| Compound | Symmetry | System | Theory | Nearest-neighbor Ag-P distance (charge state -2) [Å] | Displacement of Ag from the lattice site in charge state -2 [Å] |
|---|---|---|---|---|---|
| tetragonal InAlP2 | P-4m2 | Ag substituting for In | DD-RSH-CAM | 2.50 | 0.02 |